At the r²SCAN with HSE06 band edges level, Mo on Ta's site in Ta2Pt3Se8 (space group Pbam) (remark: further charges may be stable) shows a zero-phonon transition energy for hole capture by the q = 0 defect of 0.81 eV, a relaxation energy for hole capture in charge state 0 of 0.10 eV, a free-to-bound emission peak (radiative hole capture, initial q = 0) of 0.71 eV and a luminescence band width at room temperature for capture of a hole by the defect with charge 0 of 0.17 eV.
At the r²SCAN+rVV10 with HSE06 band edges level, Sb substituting for Sn in Ag2BeSnSe4 (space group I-4) shows a zero-phonon transition energy for hole capture by the q = 0 defect of 0.82 eV, a relaxation energy for hole capture in charge state 0 of 0.22 eV, a mean phonon energy of the q → q + 1 hole-capture transition with q = 0 of 25 meV, a lower bound on the HR factor for hole capture at charge 0 of 8.9, a classical hole capture barrier (q = 0) of 0.39 eV and a free-to-bound emission peak (radiative hole capture, initial q = 0) of 0.59 eV.
At the r²SCAN with HSE06 band edges level, interstitial H in Ca2P2S6 (space group P21/c) (remark: further charges may be stable) shows a ZPL energy for electron capture by the 0 charge state of 2.20 eV, a lattice reorganization energy λ (e⁻ capture, initial q = 0) of 1.50 eV, a peak emission energy Eem for electron capture at charge 0 (if radiative) of 0.70 eV and a photoluminescence linewidth at room temperature for recombination of a conduction-band electron with the defect in charge state 0 of 0.68 eV.
At the r²SCAN with HSE06 band edges level, N substituting for O in Mg2GeO4 (space group Imma) (8i site at (0.22, 0.25, 0.0)) (remark: further charges may be stable) shows a zero-phonon transition energy for hole capture by the q = -1 defect of 2.66 eV, a relaxation energy for hole capture in charge state -1 of 1.15 eV, a mean phonon energy of the q → q + 1 hole-capture transition with q = -1 of 63 meV, a lower bound on the HR factor for hole capture at charge -1 of 18.1, a classical hole capture barrier (q = -1) of 0.50 eV and a free-to-bound emission peak (radiative hole capture, initial q = -1) of 1.51 eV.